Q: What does SevenNet-0 (machine-learned potential) give for SnGeS3Se [Ima2] (remark: without LO-TO splitting)?
A: The highest Γ-point phonon frequency is 298 1/cm.

Q: What does r2SCAN give for Na$_3$ScF$_6$ [Fm$\bar{3}$m]?
A: The electron band mass is 0.61 m_e.